With r2SCAN meta-GGA, we obtain for Ge5Si3 in P-43m a net spin moment of 0.0 μ_B/atom.
Calculations on Mg3Sc2Hf3O3N5 in P4/mmm with r2SCAN meta-GGA yield a net spin moment of 0.0 μ_B/atom.
Calculations on Y2Si4N7 in Cm with r2SCAN meta-GGA yield a net spin moment of 0.0 μ_B/atom.
Calculations on KInTe2 in R-3m with r²SCAN+rVV10 yield a net spin moment of 0.0 μ_B/atom.